Calculated properties

compound & space group & theory & bulk modulus [GPa] \\
\hline
FePt6Cu & P4/mmm, No. 123 & PET-OMat-S (machine-learned potential) & 197 \\
YbSbO4 & I41/amd, No. 141 & HSE06 & 144 \\